First-principles data

Within HSE03, the (001) surface of Mg3Pd3Ga2 in Cmcm (13.1 Å film) (remark: doubtful: it includes the strain energy of another functional's geometry) is found to have a surface formation energy of 1.0 J/m^2.